{"formula": "Sc₂Al₃Ge", "sg": "R3̄m, rhombohedral", "xc": "r2SCAN meta-GGA", "imaginary part of the interband dielectric function at 0.5 eV": 45, "imaginary part of the interband dielectric function at 0.75 eV": 36, "imaginary part of the interband dielectric function at 1 eV": 36, "imaginary part of the interband dielectric function at 1.25 eV": 35, "imaginary part of the interband dielectric function at 1.5 eV": 38, "imaginary part of the interband dielectric function at 2 eV": 35}